According to r²SCAN, an O atom (bonded to 3 Ga; 3.77 Å from the defect) at an O vacancy (charge +2; the missing O was bonded to 2 In and 1 Zn; nearest metals In at 2.0 Å, In at 2.1 Å, Zn at 2.8 Å, Zn at 3.5 Å and Ga at 3.6 Å) in amorphous InGaZnO4 (remark: not checked against measurements; a learned potential made the glass; includes a lasting rearrangement of the glass; without the cell's charged background, about 0.2 eV higher per unit of positive charge; with the core hole its sign may differ) has an initial-state O 1s binding-energy shift (relative to its element's mean in the defect-free film) of 0.82 eV and an initial-state O 1s binding-energy shift (relative to the same atom without the defect) of 0.09 eV.